Calculated properties

| compound | symmetry | system | theory | remark | result |
|---|---|---|---|---|---|
| SnPbBa2Se3S | Pm | under uniaxial strain of +2% in the [001] direction | PBEsol | doubtful | maximum first-shell bond length around selenium 3.277 Å |
| ordered PbSnS0.5Se1.5 | Pmm2 | under uniaxial strain of +0.75% in the [010] direction | r2SCAN | - | maximum first-shell bond length around selenium 3.231 Å; mean lateral strain ε_lat -0.010 % |
| CdCu2GeSe3Te | Cm | under uniaxial strain of +0.5% in the [010] direction | r2SCAN | - | maximum first-shell bond length around selenium 2.688 Å; mean lateral strain ε_lat -0.165 % |
| orthorhombic Sb2Se3 | Pnma | -1% biaxial strain in the (010) plane | HSE06+D3 | - | maximum first-shell bond length around selenium 2.779 Å; out-of-plane strain normal to (010) 0.416 % |
| ZrSSe | P21/m | +0.75% biaxial strain in the (100) plane | HSE06+D3 | - | maximum first-shell bond length around selenium 2.697 Å; out-of-plane strain normal to (100) -0.318 % |
| Sc2Se2Te | Immm | +1.5% isotropic strain within the (100) plane | r2SCAN | - | maximum first-shell bond length around selenium 2.744 Å; out-of-plane strain normal to (100) -0.704 % |
| ordered PbSe0.6Te0.4 | Immm | - | r2SCAN | - | maximum first-shell bond length around selenium 3.182 Å |
| ordered BeZnTe0.5Se1.5 | Pm | +1% isotropic strain within the (100) plane | r2SCAN | - | maximum first-shell bond length around selenium 2.504 Å; out-of-plane strain normal to (100) -0.438 % |
| ordered Mg0.4Cd0.6S0.8Se0.2 | Imm2 | - | r2SCAN | - | maximum first-shell bond length around selenium 2.634 Å |
| ordered Mg0.5Cd0.5Se0.5S0.5 | Pmm2 | -1.5% isotropic strain within the (001) plane | HSE06 | - | maximum first-shell bond length around selenium 2.802 Å; out-of-plane strain normal to (001) 1.151 % |
| ordered PbSe0.2Te0.8 | C2/m | +3% isotropic strain within the (010) plane | HSE06 | - | maximum first-shell bond length around selenium 3.257 Å; out-of-plane strain normal to (010) -1.936 % |
| ordered MgSe0.125S0.125Te0.75 | Pm | under uniaxial strain of -1% in the [010] direction | HSE06 | - | maximum first-shell bond length around selenium 2.585 Å; mean lateral strain ε_lat 0.335 % |